{"formula": "Ga2STe2", "sg": "Imm2", "case": "neutral gallium on the tellurium site (Ga_Te), supercell size: 35 atoms, reference: pure elements", "xc": "PBEsol", "ΔEf [eV]": 1.75}
{"formula": "Ge2Si5C", "sg": "I-4", "xc": "HSE06", "calculated bandgap energy [eV]": 0.86}
{"formula": "VSnS4", "sg": "Pmn21", "xc": "r2SCAN+D3(BJ)", "V/N [Å3/atom]": 20.7}
{"formula": "FeMoO4", "sg": "F-43m", "case": "neutral Mo-on-Fe antisite, 24-atom cell", "xc": "mBEEF", "density of states N(E) averaged over approximately EF ± 0.4 eV [states/eV per atom]": 0.315, "spin polarisation in the vicinity of the Fermi level [%]": -93.09, "total spin magnetic moment of the cell [μ_B]": 12, "largest atomic spin magnetic moment [μ_B]": 3.624}
{"formula": "Al2Se2S3", "sg": "C2/m", "xc": "PBEsol+D3", "calculated bandgap energy [eV]": 1.30}
{"formula": "rutile TiO2", "sg": "P42/mnm", "xc": "HSE06", "calculated bandgap energy [eV]": 3.38, "experimental value": "band gap = 3.0 eV (rutile)"}
{"formula": "La2Pd6Al", "sg": "R-3m", "case": "(0001) surface plane, slab thickness = 5.8 Å", "xc": "PBEsol", "E_surf [J/m^2]": 1.08}
{"formula": "ZrNb3C2N2", "sg": "P4/mmm", "case": "Ti substituting for Zr, 1 in 4", "xc": "r²SCAN", "substitutional energy [eV]": 0.11}
{"formula": "Hf3SnO8", "sg": "P2", "xc": "MACE-MPA-0 (machine-learned potential)", "ΔHf [eV atom⁻¹]": -3.22}
{"formula": "OsAlO4", "sg": "P21/c", "xc": "WC", "remark": "doubtful: it includes the strain energy of another functional's geometry", "ΔHf [eV atom⁻¹]": -1.87}
{"formula": "Rh2Al3", "sg": "P-3m1", "xc": "SevenNet-0 (machine-learned potential)", "V/N [Å3/atom]": 15.6}
{"formula": "ordered ZrRhIn0.75Ga0.25", "sg": "Imm2", "xc": "r²SCAN", "V/N [Å3/atom]": 18.3}
{"formula": "LaIr2GeP", "sg": "Cmme", "xc": "r²SCAN", "density of states N(E) averaged over approximately EF ± 0.4 eV [states/eV per atom]": 0.492}
{"formula": "La6ZnGa5", "sg": "Immm", "xc": "HSE06", "remark": "doubtful: it includes the strain energy of another functional's geometry", "ΔHf [eV atom⁻¹]": -0.59}
{"formula": "KZrF5", "sg": "Immm", "case": "(100) surface plane, slab thickness = 10.4 Å", "xc": "HSE06", "avg. NN distance rNN [Å]": 2.067, "height difference between the highest and lowest nuclei in the film [Å]": 10.18, "minimum nearest-neighbour distance [Å]": 1.925}
{"formula": "CaPt3B", "sg": "P-31m", "case": "neutral platinum monovacancy (V_Pt), 30-atom simulation cell", "xc": "HSE06", "density of states N(E) averaged over approximately EF ± 0.4 eV [states/eV per atom]": 0.245}
{"formula": "Ca2IrNiO6", "sg": "C2/m", "case": "substitutional palladium impurity at the iridium site (Pd_Ir), 1-in-4 replacement", "xc": "r²SCAN", "substitutional energy [eV]": 2.29}
{"formula": "Sc6AlSn", "sg": "P4/mmm", "case": "neutral Al-on-Sc antisite (next to 8 Sc and 4 Sn), 32-atom cell, from the pure elements", "xc": "r²SCAN", "ΔEf [eV]": -0.29}
{"formula": "Sn5SSe4", "sg": "I4/mmm", "case": "(100) surface, 8.4 Å film", "xc": "r²SCAN", "VBM depth below vacuum [eV]": 4.76}
{"formula": "Zn2CdTe3", "sg": "Cmc21", "case": "(100) surface plane, slab thickness = 13.1 Å", "xc": "HSE06", "avg. NN distance rNN [Å]": 2.650, "height difference between the highest and lowest nuclei in the film [Å]": 11.63, "minimum nearest-neighbour distance [Å]": 2.579}
{"formula": "Au4Ag5In", "case": "slab model of the (100) surface, around 7 Å in thickness, indices relative to the ordered structure's axes, outermost Ag exchanged for Li", "xc": "vdW-DF-C09", "E_vac − EF [eV]": 3.60}
{"formula": "Cu2ZnGeTe4", "sg": "I-42m", "case": "Co substituting for Zn, 1 in 4", "xc": "r²SCAN", "remark": "doubtful: the moment doesn't fit the electron count, so bands are partly filled on this k-mesh", "calculated E_LUMO − E_HOMO [eV]": 0.000}
{"formula": "BaIrSO", "sg": "P21/m", "xc": "MACE-MPA-0 (machine-learned potential)", "remark": "doubtful: it relaxed to a cell whose proportions differ from the given one's by over 8%", "highest zone-center phonon frequency of the computed cell [cm-1]": 515.5, "alloy formation enthalpy from the Cmcm parent compounds BaIrO2 and BaIrS2 [meV atom⁻¹]": 27.66}
{"formula": "AgAl", "sg": "C2/m", "xc": "r²SCAN", "calculated bandgap energy [eV]": 0.00}
{"formula": "Ti5NbCo6", "sg": "C2/m", "case": "substitutional iridium impurity at the cobalt site (Ir_Co) (next to 5 Co, 2 Nb and 6 Ti), 1-in-12 replacement", "xc": "PBEsol", "remark": "doubtful: it relaxed to a cell whose proportions differ from the given one's by over 8%", "density of states N(E) averaged over approximately EF ± 0.4 eV [states/eV per atom]": 0.899}
{"formula": "Mg2SeS", "sg": "P-4m2", "xc": "PET-OMat-S (machine-learned potential)", "V/N [Å3/atom]": 25.0}
{"formula": "TaMn2Ge", "sg": "Fm-3m", "case": "(110) surface, 4.2 Å film", "xc": "r2SCAN+rVV10", "density of states N(E) averaged over approximately EF ± 0.2 eV [states/eV per atom]": 0.597, "spin polarisation in the vicinity of the Fermi level [%]": 3.32, "largest atomic spin magnetic moment [μ_B]": 3.343}
{"formula": "δ-Al3Ni2", "case": "substitutional palladium impurity at the aluminum site (Pd_Al) (6-fold site), 1-in-18 replacement", "xc": "HSE06", "density of states N(E) averaged over approximately EF ± 0.4 eV [states/eV per atom]": 0.278}
{"formula": "Ba2Ga3Si", "sg": "P-6m2", "xc": "PBEsol", "density of states N(E) averaged over approximately EF ± 0.2 eV [states/eV per atom]": 0.681, "polycrystalline shear modulus in the Voigt-Reuss-Hill approximation [GPa]": 33.12, "Young's modulus (Voigt–Reuss–Hill average) [GPa]": 80.18, "stiffness matrix element C11 [GPa]": 96.58, "stiffness matrix element C12 [GPa]": 31.12, "stiffness matrix element C13 [GPa]": 21.36}
{"formula": "In3AsSb2", "sg": "C2/m", "case": "(100) surface plane, slab thickness = 9.1 Å", "xc": "HSE06", "remark": "doubtful: it includes the strain energy of another functional's geometry", "E_surf [J/m^2]": 0.29}
{"formula": "HfZr3N2", "sg": "Cmmm", "case": "neutral N vacancy (site 1 of 3), 24-atom cell, from the pure elements", "xc": "BEEF-vdW", "remark": "doubtful: it includes the strain energy of another functional's geometry", "ΔEf [eV]": 3.97}
{"formula": "LaSAt", "sg": "R-3m", "xc": "HSE06+D3(BJ)", "calculated largest Eg near the Fermi energy [eV]": 3.103, "calculated E_LUMO − E_HOMO [eV]": 3.103}